Pt$_{4}$InBi$_{12}$ (Im-3) by r²SCAN+rVV10 -> elastic stiffness constant C$_{11}$ 123 GPa, elastic stiffness constant C$_{12}$ 54.7 GPa, elastic stiffness constant C$_{44}$ 16.3 GPa
ErAlGe (Cmcm) by r²SCAN -> elastic stiffness constant C$_{11}$ 180 GPa, elastic stiffness constant C$_{12}$ 63.4 GPa, elastic stiffness constant C$_{13}$ 34.4 GPa, elastic stiffness constant C$_{22}$ 156 GPa, elastic stiffness constant C$_{23}$ 42.2 GPa, elastic stiffness constant C$_{33}$ 211 GPa